DFT results

Ir3Mn3Zr3Si2Ge [Imm2, No. 44] by DFT-HSE06 => average nearest-neighbor distance around Si (CN = 8) 2.645 Å
CaY2O4 [Cmcm] by mBJ => theoretical band-gap energy 4.48 eV
AuPd2RhSc4 [R-3m, No. 166], (10-10) slab, slab thickness = 5.3 Å by DFT-PBEsol => N(E) within ~0.2 eV of EF 0.743 states/eV per atom
MgSc3S [Pm-3m], Se substituting for S, 12.5% Se by HISS => N(E) within ~0.4 eV of EF 0.554 states/eV per atom